Computed values

Q: What does r2SCAN give for O at the coincidence interface of Mo(110) with O-terminated α-quartz SiO2(0001) (lowest-energy site, one solute atom per 1.19 nm², 17:6 surface unit cell match, twist angle 4.7°, SiO2 strain -0.9% and -4.3%) (remark: an idealized interface, with no sites tried inside the SiO2; the partner has distorted)?
A: The minimum O-Mo distance from the solute is 2.01 Å, the distance from the O solute to the nearest O atom is 2.66 Å, the Bader charge of the O solute is -1.08 e and the Voronoi polyhedral volume of the O solute atom is 14.2 Å³.